monoclinic Sn3AgNi2Pd6 (C2/m) by DFT-PBEsol => mixing energy relative to Pd2NiSn and Pd2AgSn in the P4/mmm structure 3.738 meV atom⁻¹